According to HSE06 (relaxed in HSE06) + transition-state theory with r2SCAN prefactors, O_i in a-In-Ga-Zn-O (In:Ga:Zn = 1:3:6) (average over sites) (remark: a learned potential made the glass; not checked against measurements; it may sooner change its charge at most sites; a lower hop is often missed) has a log10 of the lowest-barrier hop's rate per second (charge 0, the O-O bond passes to another pair of O, at 100 °C) of -6.2, a log10 of the lowest-barrier hop's rate per second (charge 0, the O-O bond passes to another pair of O, at 250 °C) of -0.7 and a log10 of the lowest-barrier hop's rate per second (charge 0, the O-O bond passes to another pair of O, at 400 °C) of 2.3.